Simulation summary

SrCuP (P-6m2), La substituting for Sr, 1 in 8 by r2SCAN+SOC → density of states within about 0.4 eV of the Fermi energy 0.271 states/eV per atom
Sr2PdNi3As4 (P-4m2, tetragonal), antimony incorporated on the arsenic sublattice (Sb_As) (site 3 of 3), 5% Sb by r2SCAN+rVV10 → density of states within about 0.4 eV of the Fermi energy 0.538 states/eV per atom
LaScRhSi2 (I-4m2), neutral Rh-on-Sc antisite, 25-atom cell by HSE03 → density of states within about 0.4 eV of the Fermi energy 0.331 states/eV per atom
TiNb3C2N2 (R3m), Se substituting for C (next to 3 Nb and 3 Ti), 1 in 8 by DFT (LDA) → density of states within about 0.4 eV of the Fermi energy 0.401 states/eV per atom
Pt4CoCuAl6 (I4/mmm, tetragonal) by DFT-PBEsol → density of states within about 0.4 eV of the Fermi energy 0.358 states/eV per atom, highest Γ-point phonon frequency of the simulation cell 358.9 1/cm
SrCuGe (P63/mmc, hexagonal), neutral native strontium interstitial (Sr_i), 24-atom cell by PBEsol+D3 → density of states within about 0.4 eV of the Fermi energy 0.466 states/eV per atom
Ca3NTe (R-3m, rhombohedral) by DFT-PBEsol → density of states within about 0.4 eV of the Fermi energy 0.424 states/eV per atom
Hf4ZrSe6Te4 (P3m1, trigonal) by DFT-PBEsol → density of states within about 0.4 eV of the Fermi energy 0.241 states/eV per atom